Calculated properties

Q: What does r²SCAN+rVV10 give for a 2D sheet of In2HfSe3 in P2_1/m (N = 2 layers)?
A: The calculated band gap is 0.48 eV.

Q: What does r²SCAN give for Ba2AuS2Cl in C2/m (remark: doubtful: the cells may differ in a second way, such as a distortion that only some of them made, so their differences needn't come from the stated change)?
A: The calculated band gap is 2.80 eV.

Q: What does MS-B86bl give for the (100) face of PbO2 (plumbic oxide) in Pnma (film thickness 4.1 Å)?
A: The calculated band gap is 0.36 eV.
In the lab, bulk PbO2 (β, P42/mnm) shows an optical gap of 1.7 eV.

Q: What does HSE06 give for a (10-10) thin film of Cu7Zn2 (≈12 Å thick, Cu → Ni substitution at the outermost Cu sites)?
A: The calculated band gap is 0.00 eV.

Q: What does HSE06 give for Sr2SiO4 (distrontium silicate) in P2_1/m?
A: The calculated band gap is 6.15 eV.

Task: estimate the PBEsol result for the (001) surface of AuCuIn in I4/mmm (20.4 Å film).
Answer: calculated band gap 0.00 eV

Q: What does N12-SX give for the (100) surface of FeAsTe in P21/c (11.2 Å film)?
A: The calculated band gap is 1.42 eV.

Q: What does HSE06 give for the (100) surface of SrLa2Sn2 in P4/mbm (4.5 Å film)?
A: The calculated band gap is 0.00 eV.